compound & symmetry & case & theory & remark & result \\
\hline
polar o-HfO2 with 6.25% of the cations replaced by In and 1.56% of the O sites left vacant as compensation & - & fully relaxed, one Hf30In2O63 special quasirandom structure (SQS), single-domain, x_1 along the long axis and x_3 along P, with P referenced to fluorite & r2SCAN & not checked against measurements & second-order elastic constant C44 90 GPa; second-order elastic constant C55 84 GPa; second-order elastic constant C66 121 GPa \\
Al(CH3)3Cl* + RhCl2* → Al(CH3)2Cl* + Rh(CH3)Cl2* on Rh(111) & - & - & harmonic transition-state theory on RPBE//rev-vdW-DF2 & only an estimate, as no saddle converged; further bonds break past the saddle & log10 of the reverse rate constant in s⁻¹ at 300 °C, per site at unit coverages 3.3 \\
silicon (Si) & - & substitutional In dopant complexed with a substitutional Ga dopant, charge -1, spin 1/2, about C3v symmetry, nucleus: Si with 4 Si at 2.35 to 2.36 Å, 5.78 Å from the atom with the most spin, mean of 3 alike & HSE06 & the isotropic part lacks core polarization & ²⁹Si Fermi contact term -11.6 MHz; anisotropic ²⁹Si hyperfine constant b (A∥ = a + 2b) -1.85 MHz \\
amorphous InGaZnO4 (cooled at 3 K/ps) & - & Zn atom (neighbours O at 1.93, 1.99 and 2.00 Å; H at 1.66 Å; nearest metal Zn at 2.58 Å; 1.66 Å from the defect) at an O vacancy holding one H (charge -1; as H on metal; the missing O was bonded to 1 In, 1 Ga and 1 Zn; nearest metals In at 1.7 Å, Ga at 1.8 Å, Zn at 2.1 Å, Zn at 2.8 Å and Ga at 3.1 Å) & LAK on r²SCAN geometries & such values missed their lab check; a learned potential made the glass; metals trap two of the electrons, and in HSE06 such forms are almost never as stable as charge +1 & ⁶⁷Zn quadrupole coupling constant (C_Q) 15.0 MHz; EFG tensor asymmetry 0.49 \\
nitrogen substituting for oxygen in amorphous indium gallium zinc oxide (In:Ga:Zn = 1:4:1) & - & at an O position whose bonds measured 1.81 and 1.87 Å to Ga and 1.94 Å to Zn before the defect was introduced & HSE06 & a learned potential made the glass; not checked against measurements, and a related check on crystals missed; one site in one model & energy change on filling the oxygen vacancy from ½N2 (charge 0 before and -1 after, Fermi level at the conduction band edge, negative if favourable) -0.03 eV; energy change on filling the oxygen vacancy from ½N2 (charge +2 before and -1 after, Fermi level at the conduction band edge, negative if favourable) -0.61 eV \\
non-crystalline HfO2 layer over a non-crystalline InGa3Zn2O8 underlayer & - & mean line of the regular Ga atoms inside the amorphous InGa3Zn2O8 in a stack & r²SCAN ΔSCF on HSE06 geometries & one small model of the interface & Ga 2p binding energy measured from the amorphous InGa3Zn2O8 valence-band maximum minus that of gaseous GaCl3 measured from the vacuum level -10.26 eV \\
oxygen vacancy (V_O) in the vicinity of the Al2O3/Al0.25Ga0.75N(0001) interface & - & N-face (000-1) Al0.25Ga0.75N/a-Al2O3 interface 2, site 1.1 Å into the Al2O3, bonded to 3 Al & HSE06 & one site in one model; the defect moves or rebonds away from this site & net spin moment of the cell at charge 0 0.00 μ_B; minimum aluminum–aluminum separation across the vacancy in the 0 charge state 2.99 angstrom \\
reaction Pt(cyclo[CH2CH2CHCHCH2CHCHCH])(CH3)2* → Pt(CH3)2* + cyclo[CH2CH2CHCHCH2CHCHCH]* on Si-terminated PtSi(011) (axes b < a < c) & - & - & rev-vdW-DF2 & the saddle is mainly another motion than the bond's breaking & length of the breaking Pt-C bond in the transition state 2.24 angstrom; TS imaginary mode frequency with a frozen slab (absolute value) 27 cm⁻¹; net Bader charge on the adsorbate in the activated complex -0.79 e; ZPE correction to the forward barrier -0.08 eV \\
reaction 4/3 AlH3(N(CH3)3)(g) + IrCl(CO)3(g) → IrAl(s) + 1/3 AlCl3(g) + 4/3 N(CH3)3(g) + 3 CO(g) + 2 H2(g) & - & - & rev-vdW-DF2 & this method missed its lab check, putting depositions too far uphill & ΔE_elec of reaction -0.90 eV; reaction free energy ΔG(T = 200 °C, p_i = 1 bar for each gas) -3.73 eV; reaction free energy ΔG(T = 300 °C, p_i = 1 bar for each gas) -4.27 eV; reaction free energy ΔG(T = 400 °C, p_i = 1 bar for each gas) -4.81 eV \\
α-cristobalite SiO2(101) surface with 4.9 F atoms per nm² & - & Al atom (bonded to 2 C and Cl, and to F of the surface) of intact adsorbed AlMe2Cl, surface concentration Γ = 0.61 nm⁻² & r²SCAN ΔSCF on r²SCAN+rVV10 geometries & not checked against measurements & Al 2p3/2 core-level shift (CLS) referenced to Al coordinated by 2 C and Cl in the free AlMe2Cl molecule -0.77 eV; initial-state part of the Al 2p3/2 shift (relative to Al bonded to 2 C and Cl in gaseous AlMe2Cl) -0.12 eV; final-state (screening) part of the Al 2p3/2 shift (relative to Al bonded to 2 C and Cl in gaseous AlMe2Cl) -0.65 eV \\
gaseous InH3(PH3)⁺ & - & doublet, in loosely held pieces, cation of: trihydrido(phosphine)indium & ωB97X-D3(BJ) & - & shortest In–H interatomic distance 1.732 angstrom; distance between In and P 2.694 angstrom \\
NH2/NH-terminated β-Si3N4(0001) (6.0 NH2/nm², 6.0 NH/nm²) & - & etch step (*N)2SiF2 + HCOOH(g) → (*N)SiF2(OCHO) + *NH (HCOOH breaking the Si-N back bond; once the site has reacted with 1 HF; the site also has a dative bond to *NH2), 1.50 nm² surface cell & r²SCAN+rVV10 & other bonds change too; charges from the smooth valence density & sum of the Bader charges of the atoms from the gas phase (products adsorbed) -0.38 e \\
amorphous Al2O3 with 7.2 OH per nm² & - & reaction PhSH → SPh* + H* (by S-H scission; PhSH = benzenethiol), 1.11 nm² cell & rev-vdW-DF2//r²SCAN+rVV10 & not checked against measurements; one patch of a glass that a learned potential made; the slab has a lower form & ΔE_rxn (separated reactants → adsorbed products) -0.84 eV \\
Ga2O3 in the amorphous state & - & Ga atom (bonded to 4 O at 1.82 to 1.87 Å) (the 3rd highest in coupling of 3 such), defect-free, melt-quenched sample 2 & LAK on r²SCAN geometries & such values missed their lab check; a learned potential made the glass & ⁷¹Ga quadrupolar coupling constant C_Q -16.1 MHz \\
monoclinic ZrO2 & P21/c & interstitial H next to interstitial H, charge +1, spin 1/2, about C1 symmetry, nucleus: Zr with 7 O at 2.04 to 2.32 Å, 4.0 Å from the atom with the most spin & r²SCAN on HSE06 geometries & hardly checked against measurements for such a metal; this charge is never the stable one; much of the isotropic part may be the PAW potential's error; the isotropic part is numerically unsure by about 3 MHz; the orbital term is left out, and may be large; the isotropic part lacks core polarization; in a test radical the isotropic part was over 25% off the all-electron value & a_iso(⁹¹Zr) 6.24 MHz \\
bare Ru(0001) & - & O atom (bonded to 3 Ru of the surface) of reacted N2O (split into N2 (on Ru) and O (on Ru)), coverage 0.99 per nm² & r²SCAN ΔSCF on r²SCAN+rVV10 geometries & not checked against measurements; other products may be lower & O 1s XPS chemical shift referenced to O bonded to N in the free N2O molecule after addition of the adsorbate-free surface's work function -6.41 eV; initial-state component of the O 1s binding energy shift with respect to O bound to N in gaseous N2O, vacuum-referenced by adding the adsorbate-free surface's work function -0.83 eV; final-state contribution to the O 1s core-level shift relative to O bonded to N in gas-phase N2O, with the work function of the adsorbate-free surface added -5.58 eV \\